First-principles data

compound & system & functional & remark & log10 of the HPL rate constant k∞ in s⁻¹ at 200 °C & log10 of the HPL rate constant k∞ in s⁻¹ at 300 °C & log10 of the HPL rate constant k∞ in s⁻¹ at 400 °C \\
\hline
gas-phase reaction W(OiPr)6 → W(OH)(OiPr)5 + propene & - & transition-state theory on PBE0-D3(BJ) & not checked against measurements & -11.7 & -7.1 & -3.9 \\
gas-phase reaction BMe2(nBu) → BHMe2 + C4H8 & C4H8: 1-butene & transition-state theory on ωB97M-V//PBE0-D3(BJ) & not checked against measurements & -2.8 & -0.1 & 1.8 \\
gas-phase reaction Te(NHtBu)2 → Te(NH2)(NHtBu) + Me2C=CH2 & - & transition-state theory on CCSD(T)//PBE0-D3(BJ) & not checked against measurements & -16.2 & -11.0 & -7.4 \\
gas-phase reaction InCl2(OEt) → InHCl2 + MeCHO & - & transition-state theory on PBE0-D3(BJ) & not checked against measurements & 0.2 & 2.5 & 4.1 \\
gas-phase reaction Si(NMe2)3(NEt2) → SiH(NMe2)3 + EtN=CHMe & - & transition-state theory on ωB97M-V//PBE0-D3(BJ) & not checked against measurements & -22.0 & -15.9 & -11.6 \\
gas-phase reaction Ge(OEt)4 → GeH(OEt)3 + MeCHO & - & transition-state theory on r²SCAN-D4//PBE0-D3(BJ) & not checked against measurements & -12.8 & -8.2 & -5.0 \\
gas-phase reaction SbH2(OEt) → SbH + EtOH & - & transition-state theory on PBE0-D3(BJ) & not checked against measurements; the products need a change of spin & -7.5 & -3.8 & -1.2 \\
gas-phase reaction SnH3(OSiMe3) → SnH2 + SiMe3(OH) & - & transition-state theory on CCSD(T)//PBE0-D3(BJ) & not checked against measurements & -9.8 & -5.8 & -3.0 \\
gas-phase reaction SbH2(NHMe) → SbH + MeNH2 & - & transition-state theory on ωB97M-V//PBE0-D3(BJ) & not checked against measurements; the products need a change of spin & -7.3 & -3.7 & -1.1 \\
gas-phase reaction IrHF4 → IrF3 + HF & - & transition-state theory on r²SCAN-D4//PBE0-D3(BJ) & not checked against measurements; the saddle lies below the separated products; spin-orbit coupling is treated only roughly; a ground state's spin is unsure & 6.0 & 7.3 & 8.3 \\
gas-phase reaction Mo(NtBu)2H(NMe2) → Mo(NtBu)2 + HNMe2 & - & transition-state theory on PBE0-D3(BJ) & not checked against measurements; the saddle lies below the separated products; a ground state's spin is unsure; the products need a change of spin & -10.1 & -4.9 & -1.3 \\
gas-phase reaction SbH2(NEt2) → SbH3 + EtN=CHMe & - & transition-state theory on ωB97M(2)//PBE0-D3(BJ) & not checked against measurements & -16.4 & -11.2 & -7.5 \\
the gas-phase reaction Ga(NEtMe)3 → Ga(NHMe)(NEtMe)2 + C2H4 & - & transition-state theory on ωB97M(2)//PBE0-D3(BJ) & not checked against measurements & -16.7 & -11.5 & -7.8 \\
the gas-phase reaction AlMe2(NHiPr) → AlHMe2 + HN=CMe2 & - & transition-state theory on r²SCAN-D4//PBE0-D3(BJ) & not checked against measurements; the saddle lies below the separated products & -0.5 & 1.9 & 3.6 \\
gas-phase reaction Al(vinyl)Cl2 → AlHCl2 + C2H2 & - & transition-state theory on CCSD(T)//PBE0-D3(BJ) & not checked against measurements & -10.6 & -6.4 & -3.5 \\
gas-phase reaction AlCl2(NiPr2) → AlHCl2 + iPrN=CMe2 & - & transition-state theory on ωB97M(2)//PBE0-D3(BJ) & not checked against measurements; the saddle lies below the separated products & -1.3 & 1.3 & 3.1 \\
gas-phase reaction ZnH(NMe2) → Zn + HNMe2 & - & transition-state theory on PBE0-D3(BJ) & not checked against measurements & -12.1 & -7.6 & -4.5 \\
the gas-phase reaction SiH3(OMe) → SiH4 + HCHO & - & transition-state theory on CCSD(T)//PBE0-D3(BJ) & not checked against measurements & -22.4 & -16.2 & -11.9 \\
gas-phase reaction BiH2(NiPr2) → BiH + HNiPr2 & - & transition-state theory on PBE0-D3(BJ) & not checked against measurements; the products need a change of spin & -0.7 & 1.8 & 3.5 \\
gas-phase reaction Hf(NHEt)(NMe2)3 → HfH(NMe2)3 + HN=CHMe & - & transition-state theory on ωB97M(2)//PBE0-D3(BJ) & not checked against measurements; the saddle lies below the separated products & -5.4 & -2.2 & 0.0 \\
the gas-phase reaction GeH3Ph → GeH2 + C6H6 & - & transition-state theory on r²SCAN-D4//PBE0-D3(BJ) & not checked against measurements & -10.8 & -6.6 & -3.6 \\
gas-phase reaction ZnH(vinyl) → ZnH2 + C2H2 & - & transition-state theory on ωB97M(2)//PBE0-D3(BJ) & not checked against measurements & -12.3 & -7.8 & -4.6 \\
gas-phase reaction SiH3(OiPr) → SiH4 + Me2CO & - & transition-state theory on CCSD(T)//PBE0-D3(BJ) & not checked against measurements & -19.5 & -13.9 & -9.9 \\
gas-phase reaction Sn(NMe2)2 → SnH(NMe2) + MeN=CH2 & - & transition-state theory on r²SCAN-D4//PBE0-D3(BJ) & not checked against measurements; the saddle lies below the separated products & -1.1 & 1.4 & 3.3 \\
gas-phase reaction Ge(NEtMe)2 → Ge(NHMe)(NEtMe) + C2H4 & - & transition-state theory on r²SCAN-D4//PBE0-D3(BJ) & not checked against measurements & -16.2 & -11.0 & -7.3 \\
gas-phase reaction Ca(NMe2)2 → CaH(NMe2) + MeN=CH2 & - & transition-state theory on CCSD(T)//PBE0-D3(BJ) & not checked against measurements; the saddle lies below the separated products & 1.6 & 4.7 & 6.8 \\
gas-phase reaction GeCl3(NEtMe) → GeCl3(NHMe) + C2H4 & - & transition-state theory on ωB97M-V//PBE0-D3(BJ) & not checked against measurements & -20.4 & -14.5 & -10.3 \\
the gas-phase reaction ZnH(OMe) → ZnH2 + HCHO & - & transition-state theory on PBE0-D3(BJ) & not checked against measurements & -4.0 & -1.0 & 1.2 \\
gas-phase reaction ZrCl3(NEtMe) → ZrHCl3 + MeN=CHMe & - & transition-state theory on CCSD(T)//PBE0-D3(BJ) & not checked against measurements; the saddle lies below the separated products & -6.3 & -2.9 & -0.5 \\
gas-phase reaction Ga(nPr)3 → GaH(nPr)2 + propene & - & transition-state theory on r²SCAN-D4//PBE0-D3(BJ) & not checked against measurements & 0.3 & 2.6 & 4.3 \\
the gas-phase reaction AlH2(OEt) → AlH3 + MeCHO & - & transition-state theory on ωB97M-V//PBE0-D3(BJ) & not checked against measurements; the saddle lies below the separated products & -4.6 & -0.8 & 1.5 \\
gas-phase reaction Be(OiPr)2 → Be(OH)(OiPr) + propene & - & transition-state theory on CCSD(T)//PBE0-D3(BJ) & not checked against measurements & -16.5 & -11.2 & -7.5 \\